Simulation summary

[r2SCAN+rVV10] monoclinic Cs₃YTh₂S₆ in C2/m: optical reflectivity R at 450 nm = 11 %, optical reflectivity R at 550 nm = 10 %, optical reflectivity R at 633 nm = 13 %, optical reflectivity R at 650 nm = 13 %